A Mo_Si center in 4H-SiC (4H polytype, charge 0, spin 1, on the quasi-cubic site of Si, about C3v symmetry, nucleus: Si with 4 C at 1.86 to 1.89 Å, 3.12 Å from the atom with the most spin, mean of 9 alike) was studied in hybrid DFT (HSE06) (remark: the isotropic part lacks core polarization), where its smallest-magnitude principal value of the ²⁹Si hyperfine tensor equals -22.0 MHz, its median-magnitude eigenvalue of A(²⁹Si) equals -22.1 MHz and its largest-magnitude principal value of the ²⁹Si hyperfine tensor equals -26.5 MHz.

Within hybrid DFT (HSE06), the Zn_Si–Coᵢ center in Si (charge -1, spin 1, about C3v symmetry, nucleus: Si with 3 Si at 2.34 Å, 1 Zn at 2.43 Å and 1 Co at 2.65 Å, 2.65 Å from the atom with the most spin, mean of 3 alike) (remark: the isotropic part lacks core polarization) is found to have a smallest-magnitude principal value of the ²⁹Si hyperfine tensor of -19.0 MHz, a median-magnitude eigenvalue of A(²⁹Si) of -19.4 MHz and a largest-magnitude principal value of the ²⁹Si hyperfine tensor of -22.3 MHz.